Simulation summary

r²SCAN+rVV10 predicts that P63/mmc Mg(0001) on R-3m B6As(01-12) (remark: this method failed a lab check: work of separation) has a work of separation of 2.20 J/m².
r²SCAN+rVV10 predicts that AlSb(100) (F-43m) deposited on LiBr(100) (Fm-3m) has a work of separation of 0.249 J/m², a shortest distance across of 2.51 Å and an interface dipole of 1.50 eV.
r²SCAN+rVV10 predicts that BL HfTeSe (remark: this method failed a lab check: work of separation) has a work of separation of 0.290 J/m².
DFT-r2SCAN gives the interface between Mn3Zn and HfO2 (remark: a learned potential made the glass) a work function of the parted electrode of 4.06 eV and a unrelaxed work of separation of 1.55 J/m².
r²SCAN+rVV10 with HSE06 band edges predicts that P6/mmm ThNi2(0001) on F-43m BeS(111)B (remark: this method failed a lab check: a barrier's change between two metals on one substrate) has an electron barrier of 2.07 eV and a hole barrier of 2.01 eV.
r²SCAN+rVV10 predicts that Li(100) (Im-3m) deposited on ThSe(100) (Fm-3m) has a work of separation of 0.713 J/m², a shortest distance across of 2.41 Å and a contact potential of 0.335 eV.
r²SCAN+rVV10 predicts that C2/m CuAl(001) on I4/mmm Hf3Te2(001) has a work of separation of 0.907 J/m², a shortest distance across of 2.56 Å and a contact potential of 0.409 eV.
r²SCAN+rVV10 with HSE06 band edges predicts that the PbZrO3(001) (Pbam)/Ba2SnO4(001) (I4/mmm) heterojunction has a valence offset (film less substrate) of 0.774 eV and a conduction offset (film less substrate) of -0.114 eV.
r²SCAN+rVV10 with HSE06 band edges gives the CsF(100) (Fm-3m)/WSe2(0001) (P63/mmc) heterojunction a valence offset (film less substrate) of -1.73 eV and a conduction offset (film less substrate) of 4.20 eV.
r²SCAN+rVV10 gives P63/mmc Ti(10-10) on I4/mmm Ba2ZrO4(001) (remark: this method failed a lab check: work of separation) a work of separation of 1.77 J/m².
DFT-r2SCAN gives a-SiO2/(La,Yb)O_x/a-HfO2 (La:Yb = 50:50 in the interlayer) (remark: a learned potential made the glass) an added thickness of 2.68 Å and an energy per cation from its crystalline oxide of -0.193 eV.
r²SCAN+rVV10 predicts that the Pb(111)/TaN(001) (rock salt type) interface has a spacing of 2.75 Å.
r²SCAN+rVV10 predicts that Au(111) on Ti-ended CaTiO3(010) (orthorhombic perovskite structure) (remark: this method failed a lab check: a work of adhesion's change between two substrates) has a work of separation of 0.860 J/m², a work of adhesion (at most twice the metal's surface energy) of 0.863 J/m² and a contact angle of 107 degrees.
r²SCAN+rVV10 gives RbHgF3(110) (Pm-3m) deposited on SnO2(100) (P42/mnm) a work of separation of 1.22 J/m², a shortest distance across of 1.99 Å and an interface dipole of -0.666 eV.
r²SCAN with hybrid band edges gives the La0.6Sc0.4O1.5–4H-SiC interface (remark: a learned potential made the glass) a hole barrier of 2.03 eV.
r²SCAN+rVV10 gives Fm-3m Pd(111) on P21/c MoO2(100), fit 3 a work of separation of 1.96 J/m², a shortest distance across of 2.04 Å and a contact potential of 0.965 eV.
r²SCAN+rVV10 gives F-43m AlSb(100) on Fd-3m Si(100), fit 2 a shortest distance across of 2.40 Å and an interface dipole of -0.258 eV.
r²SCAN+rVV10 predicts that a bilayer with WSi2N4 on top of PtSSe has a binding energy of 17.5 meV/Å², a spacing of 3.40 Å and an interface dipole of -0.164 eV.
dielectric-dependent PBE0 predicts that the Al0.6Pr0.4O1.5–GaN interface (remark: a learned potential made the glass; 4f levels left out) has a calculated insulator gap of 6.18 eV.
r²SCAN+rVV10 with HSE06 band edges predicts that Pb(100) (Fm-3m) on AgAlSe2(101) (I-42d) (remark: this method failed a lab check: a barrier's change between two metals on one substrate) has an electron barrier of 0.964 eV and a hole barrier of 1.35 eV.
r²SCAN+rVV10 predicts that Cmcm VB(010) on P63/mmc Ru(10-10) has a work of separation of 5.73 J/m², a shortest distance across of 2.18 Å and a contact potential of -0.645 eV.
r²SCAN+rVV10 predicts that the Ti(0001)/Hf-terminated orthorhombic perovskite-type SrHfO3(010) interface has a spacing of 1.32 Å.
r²SCAN+rVV10 gives BaMg2As2(0001) (P-3m1) deposited on ZnO(11-20) (P63mc) a work of separation of 1.70 J/m², a shortest distance across of 1.94 Å and an interface dipole of -1.13 eV.
r²SCAN+rVV10 with HSE06 band edges gives Pt(110) (Fm-3m) on NaErS2(10-14) (R-3m), coincidence cell 2 (remark: this method failed a lab check: a barrier's change between two metals on one substrate; 4f levels left out) an electron barrier of 1.20 eV and a hole barrier of 1.94 eV.
r²SCAN+rVV10 gives Li(110) (Im-3m) deposited on HgIn(11-20) (R-3m), coincidence cell 3 a work of separation of 1.60 J/m², a shortest distance across of 2.64 Å and a contact potential of -0.811 eV.
r²SCAN+rVV10 gives Pt(111) (Fm-3m) deposited on HfO2(111) (Fm-3m), coincidence cell 2 (remark: this method failed a lab check: work of separation) a work of separation of 1.05 J/m².
r²SCAN+rVV10 predicts that P-6m2 NbN(10-10) on Cc Cu2SiS3(010) (remark: this method failed a lab check: work of separation) has a work of separation of 0.721 J/m².
r²SCAN+rVV10 with HSE06 band edges gives the TlI(010) (Cmcm)/InVO4(112) (Cmcm) heterojunction a valence offset (film less substrate) of 2.35 eV and a conduction offset (film less substrate) of -0.0484 eV.
r²SCAN+rVV10 predicts that GeSe(100) (Pnma) deposited on AlAs(110) (F-43m) has a work of separation of 0.372 J/m², a shortest distance across of 2.64 Å and an interface dipole of -0.339 eV.
DFT-r2SCAN gives Zr4BN3 in Pm-3m a net moment of 0.00 μB per atom.
r²SCAN+rVV10 gives a bilayer with PtSe2 on top of WSe2 a binding energy of 16.1 meV/Å², a spacing of 3.54 Å and an interface dipole of 0.0991 eV.
r²SCAN+rVV10 predicts that I4/mmm Tb2O2Te(103) on Fd-3m Ge(110) has a work of separation of 1.00 J/m², a shortest distance across of 1.98 Å and an interface dipole of -1.35 eV.